{"compound": "free pair of neutral rhodium and cadmium atoms", "system": "lowest-lying state found, measured from the free-atom dissociation limit", "method": "scalar-relativistic Hartree-Fock", "remark": "not checked against measurements", "interaction energy (1.4 Å apart) [eV]": 46.45, "interaction energy (1.5 Å apart) [eV]": 31.55, "interaction energy (1.6 Å apart) [eV]": 21.24, "interaction energy (1.8 Å apart) [eV]": 9.857, "interaction energy (2 Å apart) [eV]": 4.351, "interaction energy (2.2 Å apart) [eV]": 1.812}
{"compound": "Mg₂Ni₃Si Laves phase", "method": "DFT-r2SCAN", "remark": "not checked against measurements", "squared Drude plasma energy (along a) [eV²]": 7.21, "squared Drude plasma energy (along c) [eV²]": 28.0}
{"compound": "amorphous organosilicate dielectric (SiCOH) averaging 0.67 methyl groups per silicon atom (simulated as Si₂₇C₁₈O₄₅H₅₄)", "system": "reaction Si-CH3 + HCl → Si-Cl + CH4 of one molecule with one Si-CH3 bond, for one representative 1.84 Å Si–C bond, attacked Si coordinated by 3 O and 1 C, leaving C by 3 H and 1 Si, at 107°, 112° and 113° to the breaking bond", "method": "transition-state theory on r2SCAN+rVV10", "remark": "not checked against measurements; the glass is a bond-switching model; no tunnelling or back reaction", "log10 of the prefactor in s⁻¹ (including the zero-point term, 900 °C)": 12.4}
{"compound": "V_O–H complex with a single H in low-density a-InGaZnO₄ (density 4.75 g/cm³)", "system": "averaged over sites, E_F = CBM, ½O₂ and ½H₂ references", "method": "HSE06 (relaxed in HSE06)", "remark": "a learned potential made the glass; not checked against measurements", "formation energy (charge +1) [eV]": 3.34}
{"compound": "bare (100) face of TiN", "system": "surface Ti atom (bonded to 5 N, and to F of the adsorbate; 0.1 Å above the adsorbate-free surface's top heavy atom) beside reacted hexafluorobutadiene (split into C4F5 (on Ti) and F (on Ti)), 0.86 nm⁻² coverage", "method": "PBEsol ΔSCF on r2SCAN+rVV10 geometries", "remark": "its lab check passed, but had no case like this; its calibration, in a metal, may not carry over; other products may be lower", "core-level Ti 2p3/2 binding energy (from the Fermi level, calibrated to one measured line) [eV]": 455.56}
{"compound": "clean m-HfO₂(1̄11)", "system": "reaction Hf* + 2 BCl3(g) → [2 B in Hf's place, with 2 Cl adsorbed]* + HfCl4(g) at a top Hf atom (originally bonded to 6 O), 1.31 nm² supercell", "method": "rev-vdW-DF2//r2SCAN+rVV10", "remark": "not checked against measurements", "reaction energy of the conversion [eV]": -4.25}
{"compound": "substitutional W–S vacancy complex, with W at the Mo site, in freestanding monolayer 2H-MoS₂", "method": "r2SCAN+rVV10", "most stable charge with Fermi level in mid gap [e]": 0.00}
{"compound": "gaseous ZrS", "system": "name: zirconium monosulfide", "method": "B2GP-PLYP-D3(BJ)//ωB97X-D3(BJ)", "remark": "a ground state's spin is unsure", "electronic energy of the triplet relative to the singlet [eV]": 0.03}
{"compound": "antiparallel-stacked HfS₂ bilayer in the AbC AcB configuration", "system": "compressed along the stacking direction at 1 GPa, stacking written bottom first, anions in caps", "method": "DFT (LDA)", "remark": "not checked against measurements", "valence band maximum relative to the vacuum above [eV]": -6.318, "conduction band minimum relative to the vacuum above [eV]": -5.446}
{"compound": "a-TiO₂ (4.1 OH/nm²)", "system": "reaction O-H* + Ru(tmm)(CO)3 → O-Ru(CO)3(tmm·H)* (Ru(tmm)(CO)3 = tricarbonyl(trimethylenemethane)ruthenium) at a full inhibitor layer of ethanol (bound by EtOH + OH* → C2H5O* + H2O; 4.1 per nm²), less one molecule per cell,, surface cell area 1.46 nm²", "method": "HSE06-D3(BJ)//r2SCAN+rVV10", "remark": "not checked against measurements; one patch of a glass that a learned potential made", "transition-state energy (relative to the separated reactants) [eV]": 0.90, "activation barrier (from the adsorbed state) [eV]": 1.65, "shift of the transition-state energy by the inhibitor (inhibited less uninhibited surface, each at its best site) [eV]": 0.68, "reaction energy (from the separated reactants to the adsorbed products) [eV]": -0.41}
{"compound": "amorphous indium gallium zinc oxide with an atomic ratio of In:Ga:Zn = 4:1:1", "system": "O atom (bonded to 4 In; 3.40 Å from the defect) at an O vacancy (charge 0; the missing O was bonded to 4 In; nearest metals In at 1.6 Å, In at 2.0 Å, In at 2.2 Å, In at 2.6 Å and Ga at 3.7 Å)", "method": "HSE06 on r2SCAN geometries", "remark": "such values missed their lab check; a learned potential made the glass; it may ionize in a larger cell", "quadrupole coupling C_Q of ¹⁷O [MHz]": -2.87}
{"compound": "the reaction CH3C(CH)OH* → CH3C(C)OH* + H* on Ru(0001)", "method": "rev-vdW-DF2", "remark": "not checked against measurements", "reaction energy (each species adsorbed separately) [eV]": -0.46}
{"compound": "gaseous Al(O2CH)", "system": "name: (formato)aluminium", "method": "ωB97M-V without VV10//ωB97X-D3(BJ)", "dipole moment [D]": 1.18}
{"compound": "bare (101̄0) face of AlN", "system": "surface Al atom (bonded to 3 N, and to C of the adsorbate; 0.2 Å above the adsorbate-free surface's top heavy atom) beside reacted AlMe2Cl (split into CH3AlCl (on Al and N) and CH3 (on Al)), 1.08 nm⁻² coverage", "method": "HSE06 ΔSCF on r2SCAN+rVV10 geometries", "remark": "its lab check passed, but had no case like this; its calibration, in a metal, may not carry over; other products may be lower", "core-level Al 2p3/2 binding energy (from the vacuum level of the adsorbate-free surface, calibrated to one measured line) [eV]": 77.48}
{"compound": "the transition state in the aqueous cleavage of the Si-H bond of Si(OSiH3)3-H (a cluster model of silicon's native oxide) by HCl", "system": "3 further explicit waters, etchant at 1 mol/L, its parts already together, direct path with no adduct; at this point: Si-Cl forms, Si-H breaks and 2 H transfers", "method": "ωB97M-V/SMD//B3LYP-D4", "Si-H Wiberg bond order (bond to the leaving group)": 0.34, "intrinsic atomic orbital charge on the central Si [e]": 1.69, "intrinsic atomic orbital charge on the leaving H [e]": -0.22, "Si-Cl Wiberg bond order (forming bond)": 0.57}
{"compound": "wz-ZnO with a cation-site Be concentration of 25%", "system": "(0001) film, ε_xx = ε_yy = -1%, single SQS cell (Zn₃₆Be₁₂O₄₈)", "method": "r2SCAN+rVV10", "remark": "not checked against measurements", "longitudinal sound speed along c at open circuit [km/s]": 7.08}
{"compound": "transition state in the aqueous cleavage of the Sn-O bond of Sn(OH)3-OSn(OH)3 (a cluster model of SnO2) by OH⁻", "system": "no further explicit waters, etchant at 1 mol/L, hydrolysis; at this point: Sn-O breaks", "method": "ωB97M-V/SMD//B3LYP-D4", "Sn-O Wiberg bond order (bond to the leaving group)": 0.04, "intrinsic atomic orbital charge on the central Sn [e]": 1.99, "intrinsic atomic orbital charge on the leaving O [e]": -0.91}
{"compound": "wurtzite ZnO", "space_group": "P63mc", "system": "F on O's site, charge +1, no free-carrier scattering, averaged over directions", "method": "PBEsol (partly with r2SCAN force constants) + T-matrix and Boltzmann transport", "remark": "the same calculation in r2SCAN missed its lab check on dopants that give free carriers; the defect's scattering is probably a little low", "threshold defect concentration (lowering the lattice thermal conductivity at 300 K by 10%) [cm⁻³]": 5.3e+19, "threshold defect concentration (lowering the lattice thermal conductivity at 300 K by 50%) [cm⁻³]": 8.7e+20}
{"compound": "amorphous In-Zn-O with In:Zn = 1:1", "system": "O atom (bonded to 3 In and 1 Zn; 3.48 Å from the defect) at an O vacancy (charge +2; the missing O was bonded to 2 In and 2 Zn; nearest metals Zn at 2.1 Å, In at 2.3 Å, In at 2.5 Å, Zn at 3.0 Å and Zn at 3.1 Å)", "method": "LAK on r2SCAN geometries", "remark": "such values missed their lab check; a learned potential made the glass; the sign means little, as η is near 1", "quadrupole coupling C_Q of ¹⁷O [MHz]": -1.70}
{"compound": "GaAs", "system": "substitutional Br impurity at the As site, charge state +2", "method": "DFT-HSE06", "distance from Br to Ga (the 4 nearest Ga) [Å]": 2.77, "stretching force constant between Br and Ga (the 4 nearest Ga) [eV/Å²]": 0.1}
{"compound": "AbA CbC-stacked heterobilayer of Janus H-WSTe (Te-W-S from bottom to top) on MoSe₂", "system": "atomic planes listed from the bottom, A/B/C for anions, layers strained to share one in-plane unit cell", "method": "HSE06-D3(BJ) on r2SCAN+rVV10 geometries", "remark": "not checked against measurements; sensitive to the layer spacing, which this method didn't relax", "energy relative to AbA BaB stacking [meV per unit cell]": 63.00}
{"compound": "second transition state in the aqueous cleavage of the Si-N bond of Si(NH2)3-NH2 (a cluster model of silicon nitride) by acetic acid", "system": "3 further explicit waters, etchant at 1 mol/L, associative path; at this point: Si-N breaks", "method": "ωB97M-V/SMD//B3LYP-D4", "Si-N Wiberg bond order (bond to the leaving group)": 0.12, "intrinsic atomic orbital charge on the central Si [e]": 1.76, "intrinsic atomic orbital charge on the leaving N [e]": -0.84}
{"compound": "hydrogenated amorphous silicon, with 10% H (modelled as H12Si108)", "system": "reaction Si-H + H2 → Si-H + H2 of one molecule with one Si-H bond, at one 1.49 Å bond picked for a low transition state, with the attacked Si bonded to 2 H and 2 Si, and the leaving H to 1 Si", "method": "r2SCAN on r2SCAN+rVV10 geometries", "remark": "not checked against measurements; a learned potential made the glass; some cells of the glass have a lower form", "energy of the molecule beside the bond before it reacts (relative to the free gas and the empty glass) [eV]": -0.04}
{"compound": "methyl-terminated OSG (SiCOH) with Me/Si = 1.0 (Si₂₂C₂₂O₃₃H₆₆ cell)", "system": "reaction Si-O + H2O → Si-OH + H-O of one molecule with one Si-O bond, at one 1.65 Å bond selected for low transition-state and product energies, attacked Si coordinated by 3 O and 1 C, leaving O by 2 Si, Si–O–Si angle 128°", "method": "r2SCAN+rVV10", "remark": "barely checked against measurements; the glass is a bond-switching model; probably about 0.2 eV too low, to judge by coupled cluster on molecules", "transition-state energy (relative to the free gas and the empty glass) [eV]": 1.00, "activation barrier (from the molecule's lowest state beside the bond) [eV]": 1.44}
{"compound": "aqueous-phase Si–O bond scission via O-attack of NH₂OH on the SiO₂ model cluster Si(OSiH₃)₃-OH", "system": "explicit solvation by 3 further H2O, 1 mol dm⁻³ etchant, by an associative mechanism", "method": "ωB97M-V/SMD//B3LYP-D4", "remark": "this method missed its lab check", "electronic energy of the product complex relative to the separated reactants [kJ/mol]": -21.3}
{"compound": "diamond cubic Si", "space_group": "Fd-3m", "system": "Pt on Si's site next to interstitial O, charge -1, spin 1/2, about Cs symmetry, nucleus: O with 2 Si at 1.61 to 1.63 Å, part of the defect, 3.02 Å from the atom with the most spin", "method": "DFT-HSE06", "remark": "sensitive to the k-mesh", "principal ¹⁷O hyperfine value (smallest in size) [MHz]": 1.30, "principal ¹⁷O hyperfine value (middle in size) [MHz]": 1.50, "principal ¹⁷O hyperfine value (largest in size) [MHz]": 1.51, "core-polarization part of the isotropic ¹⁷O hyperfine coupling [MHz]": -0.04}
{"compound": "4-layer stack of InSe in AbbA BccB AbbA BaaB stacking", "system": "bottom-up stacking notation, uppercase anions", "method": "rev-vdW-DF2 with spin-orbit coupling", "remark": "not checked against measurements", "mean electrostatic potential at layer 2's atoms minus layer 1's (from the bottom) [mV]": 9.6, "mean electrostatic potential at layer 3's atoms minus layer 2's (from the bottom) [mV]": 9.1, "mean electrostatic potential at layer 4's atoms minus layer 3's (from the bottom) [mV]": -22.5}
{"compound": "free pair of neutral silicon and tungsten atoms", "system": "lowest-lying state found, measured from the free-atom dissociation limit", "method": "scalar-relativistic PBE0", "remark": "not checked against measurements; lacks spin-orbit coupling, which matters here", "interaction energy (0.9 Å apart) [eV]": 185.5, "interaction energy (1 Å apart) [eV]": 117.7, "interaction energy (1.1 Å apart) [eV]": 74.56, "interaction energy (1.2 Å apart) [eV]": 47.71, "interaction energy (1.3 Å apart) [eV]": 30.12, "interaction energy (1.4 Å apart) [eV]": 18.54}
{"compound": "zinc-blende Ge₀.₅Si₀.₅", "system": "modeled as an ordered crystal", "method": "HSE06 (partly with r2SCAN force constants) + Boltzmann transport (3- and 4-phonon scattering)", "remark": "not checked against measurements; the real, disordered material conducts heat much less well", "lattice thermal conductivity at 300 K (isotopically pure) [W/(m K)]": 205}
{"compound": "TiSi₂", "space_group": "Cmcm", "system": "substitutional Pt impurity at the Si site, Si 4c site with nearest-neighbor Si at 2.38 Å", "method": "DFT-r2SCAN", "remark": "not checked against measurements", "formation energy relative to that of Pt's most stable site (extreme Ti-rich limit, where a native defect costs no energy) [eV]": 0.70, "formation energy relative to that of Pt's most stable site (extreme Si-rich limit, where a native defect costs no energy) [eV]": 0.70, "formation energy relative to that of Pt's most stable site (chemical potentials midway between their two extremes) [eV]": 0.70}
{"compound": "polar Pca2₁ ZrO₂ containing Al on 18.8% of cation sites together with compensating O-site vacancies on 4.69% of O sites", "system": "0 GPa, Zr₂₆Al₆O₆₁ quasirandom supercell, single configuration", "method": "DFT-HSE06", "remark": "not checked against measurements; the polar phase is strongly distorted", "mean optical permittivity": 4.36}
{"compound": "bare W(110)", "system": "ordered monolayer of the phosphonic acid C11H25O4P (R-PO(OH)2 → RPO3H* + ½ H2, R = 11-hydroxyundecyl), 4.04 molecules per nm², 2 per cell", "method": "rev-vdW-DF2", "number of gauche bonds in the tails [per cell]": 0, "mean number of bonds to the surface [per molecule]": 3, "mean bond length from the molecule's O to the surface's W [Å]": 2.29}